Simulation summary

When antifluorite Li₂Te (space group Fm3̄m, #225) is calculated with MACE-MPA-0 (a learned potential that was trained on PBE), at its own relaxed structure and not DFT's, the formation energy is -1.1 eV/atom. In experiments on it, the formation enthalpy is -85 kcal/mol, or -1.23 eV/atom (298 K).
When CdK₃B₅O₁₀ (space group P2₁/c, #14) is calculated with BEEF-vdW, the formation energy is -2.3 eV/atom.
When γ-WAg₂O₄ is calculated with r2SCAN, corrected for spin-orbit coupling, the formation energy is -1.4 eV/atom. Experimentally, WAg2O4 (phase not stated) has a formation enthalpy of -221.2 kcal/mol (298 K).
We ran vdW-DF-cx on Ba2InSbSe5 (space group Cmc21) and found that its formation energy is -1.2 eV/atom.
We ran vdW-DF3-opt2 on Fe₂Ge₃ (space group P4̄c2, #116) and found that its formation energy is -0.1 eV/atom.
When A15 GaV₃ is calculated with vdW-DF-cx, the formation energy is -0.2 eV/atom.
We ran LDA on Ta₂NiBa₃O₉ (space group P3̄m1, #164) and found that its formation energy is -3.1 eV/atom.
We ran revPBE on h-InTbO₃ and found that its formation energy is -2.4 eV/atom.